Task: estimate the harmonic transition-state theory on RPBE//rev-vdW-DF2 result for the reaction Cu(iPr-amd)* → Cu(CH3CH(CH2)NC(CH3)NCH(CH3)CH3)* + H* on Al-terminated θ-CuAl2(001) precovered with 5.5 C2H5 per nm² (1.83 nm² cell, iPr-amd: N,N'-diisopropylacetamidinate) (remark: the surface itself rearranges; the layer rearranges into a higher form than its reference, and a lower one may exist; an adsorbed state may be short-lived; may be too fast, as any rise to the separated fragments isn't counted; the reactant is unbound in this method, so this means little).
Answer: log10 of the forward rate constant in s⁻¹ (200 °C) -8.3, log10 of the forward rate constant in s⁻¹ (300 °C) -4.7 and log10 of the forward rate constant in s⁻¹ (400 °C) -2.1

Q: What does DFT-PBEsol give for the band of the O-H stretch of hydrogen-bonded OH bonded to Ge (the higher in wavenumber of 2 such; one mode per cell) at the reacting site before the step Ge-O-H* + HfCl4 → Ge-O-HfCl3* + HCl (earlier: GeCl4 binds at O-H and loses Cl as HCl, then H2O replaces the grafted group's Cl with OH, releasing HCl (three times)) on low-cristobalite SiO2(101) (single-silanol coverage: 4.9 nm⁻²) (computational cell 1.6 nm² in area) (remark: not checked against measurements)?
A: The infrared intensity (per cell, field normal to the surface) is 35 km/mol.

Q: What does optB86b-vdW give for monolayer SnS2 on a polar monolayer of CuInP2Se6 (√3×√3 on 1×1 cells, rotated by 30°, the polar layer strained to fit, the polar layer's dipole towards SnS2, which lies on its side with the Cu) (remark: not checked against measurements; sensitive to the choice of valence shells)?
A: The interlayer binding energy is 21.56 meV/Å² and the interlayer spacing between the facing atomic planes is 3.060 Å.

Q: What does LAK on r2SCAN geometries give for an O atom (bonded to 1 In, 2 Ga and 1 Zn; 2.76 Å from the defect) at an O vacancy holding two H (charge +2; as one H on metal and a hydroxyl; the missing O was bonded to 2 In and 1 Ga; nearest metals Ga at 1.8 Å, In at 2.1 Å, In at 2.5 Å, Ga at 2.9 Å and Zn at 3.1 Å) in amorphous In-Ga-Zn-O (In:Ga:Zn = 2:3:1) (remark: such values missed their lab check; a learned potential made the glass)?
A: The quadrupole coupling C_Q of ¹⁷O is 2.97 MHz.

Task: estimate the optB86b-vdW on r2SCAN geometries result for vanadium at an interstitial site in hexagonal AlNTi2 (P63/mmc).
Answer: magnetic moment of V 0 μB

Task: estimate the LAK ΔSCF on r2SCAN geometries result for an O atom (of a hydroxyl; neighbours Zn at 2.06 Å (which has 4 O), In at 2.17 Å (6 O), In at 2.36 Å (4 O); H at 0.993 Å; 0.99 Å from the defect) at interstitial H (charge -1; as a hydroxyl; nearest metals In at 2.6 Å, Zn at 2.6 Å, Zn at 2.6 Å, In at 2.7 Å and In at 2.8 Å) in amorphous In-Ga-Zn-O (In:Ga:Zn = 2:1:2) (remark: a learned potential made the glass; it may ionize in a larger cell; metals trap two of the electrons, and in HSE06 such forms are almost never as stable as charge +1; without the cell's charged background, about 0.2 eV higher per unit of positive charge).
Answer: core-level O 1s binding-energy shift (relative to its element's mean in the defect-free film) 0.96 eV

Q: What does ωB97X-D3(BJ) give for the reactant complex of the gas-phase insertion ScCp2Cl + SiH2 → Sc(SiH2Cl)Cp2 (in the singlet electronic state)?
A: The Sc-Cl distance (bond that the reaction breaks) is 2.33 Å, the Sc-Cl Mayer bond order (bond that the reaction breaks) is 1.04, the Sc-Si distance (bond that the reaction forms) is 2.65 Å, the Sc-Si Mayer bond order (bond that the reaction forms) is 0.80, the Si-Cl distance (bond that the reaction forms) is 4.06 Å and the Si-Cl Mayer bond order (bond that the reaction forms) is 0.00.

Task: estimate the transition-state theory on r2SCAN+rVV10 result for the reaction Si-O + CH3OH → Si-OCH3 + H-O of one molecule with one Si-O bond in amorphous phase of La2Si2O7 (at one 1.62 Å bond of the attacked SiO4 unit, selected for low transition-state energy, the leaving O bound to 1 Si and 2 La at 85° and 125° from the bond) (remark: not checked against measurements; a learned potential made the glass; other bonds change too; the search is unsure in glasses with a metal; includes the molecule's move from another atom, where it may react more easily; rough, as the saddle's unstable mode wasn't resolved; no tunnelling or back reaction).
Answer: log10 of the rate constant in s⁻¹ (once the molecule is beside the bond, 400 °C) 5.2 and log10 of the rate constant in s⁻¹ (once the molecule is beside the bond, 900 °C) 8.5

Q: What does DFT-HSE06 give for a Lu–Lu defect pair (LuHf–LuHf) in monoclinic hafnium oxide (P21/c) (overall spin moment 0 μB when the defect charge is 0, 1 μB when it is -1, metastable arrangement when it is -1) (remark: one charge is never the lowest (negative U); one vibration describes it poorly; from an extrapolated curve; such values missed their lab check)?
A: The Huang Rhys factor (charge 0, from the geometry of charge -1) is 45.

Q: What does DFT-r2SCAN give for Ir substituting for Si (IrSi) in zincblende Si0.5Ge0.5 (ordered alloy, total magnetic moment 1 μB for q = 0 and 0 μB for q = -1) (remark: the same atoms are lower as another defect; the spin is unsure; such values missed their lab check)?
A: The emission width at 0 K (hole capture at charge -1) is 0.10 eV.

Q: What does DFT-PBEsol give for chemical (antisite) disorder in cubic cobalt disilicide (CoSi2) (Fm-3m) (long-range order parameter S = 0.89 (S = 1 fully ordered, S = 0 fully random), ferromagnetic starting moments)?
A: The shortest distance from Co to the nearest Co is 2.26 Å, the shortest distance from Co to the nearest Si is 2.19 Å and the shortest distance from Si to the nearest Si is 2.36 Å.

Q: What does harmonic transition-state theory on RPBE//rev-vdW-DF2 give for the reaction Al(N(CH3)2)2(Cp)* → Al(N(CH3)2)2* + (Cp)* on Al/Cu-terminated η2-CuAl(001) (axes b < c < a) (remark: the barrier may be too low, as DFT didn't follow the whole path)?
A: The log10 of the backward rate constant in s⁻¹ (300 °C, per site at unit coverages) is 3.6 and the log10 of the reaction probability per collision from the gas (300 °C) is -3.4.

Q: What does LAK on r2SCAN geometries give for GaAlAs2:Be (P-4m2, [Be] = 6.8×10²⁰ cm⁻³, 6.25% of Ga sites) (periodically doped ordered alloy, neutral impurities, r2SCAN cell parameters from before doping, excluding SOC) (remark: not checked against measurements)?
A: The Fermi level below the valence band edge (undoped host with as many holes in jellium) is 0.185 eV.

Task: estimate the transition-state theory on r2SCAN+rVV10 result for the reaction B-N + HCl → B-Cl + H-N of one molecule with one B-N bond in sp²-bonded amorphous BN (attack at the B of one BN3 unit, 1.44 Å bond taken as typical, leaving N shared by 3 B at 110° and 119° to this bond) (remark: not checked against measurements; the glass is a bond-switching model; the highest of 2 saddles; a higher saddle may lie on the way; no tunnelling or back reaction).
Answer: log10 of the prefactor in s⁻¹ (including the zero-point term, 25 °C) 13.5, log10 of the rate constant in s⁻¹ (once the molecule is beside the bond, 400 °C) -0.8, log10 of the rate per bond in s⁻¹ (in equilibrium with the gas at 1 bar, 400 °C) -10.9, log10 of the prefactor in s⁻¹ (including the zero-point term, 400 °C) 12.9, log10 of the rate constant in s⁻¹ (once the molecule is beside the bond, 900 °C) 4.9 and log10 of the rate per bond in s⁻¹ (in equilibrium with the gas at 1 bar, 900 °C) -3.9

Task: estimate the DFT-HSE06 result for Br substituting for Sb (BrSb) in gallium antimonide (GaSb) (remark: a further charge may be stable).
Answer: highest stable charge 2 e and lowest stable charge 0.00 e

Q: What does ωB97M-V//ωB97X-D3(BJ) give for the gas-phase protolysis Ti(N(CH3)2)2Cl2 + N2H4 → Ti(N(CH3)2)2(NH2NH)Cl + HCl (remark: this method missed its lab check on transition metals' reaction enthalpies)?
A: The reaction enthalpy at 298 K is 55.0 kJ/mol, the Gibbs energy of reaction at 100 °C and 1 bar is 65.4 kJ/mol, the Gibbs energy of reaction at 200 °C and 1 bar is 67.9 kJ/mol, the Gibbs energy of reaction at 300 °C and 1 bar is 70.1 kJ/mol and the Gibbs energy of reaction at 400 °C and 1 bar is 72.2 kJ/mol.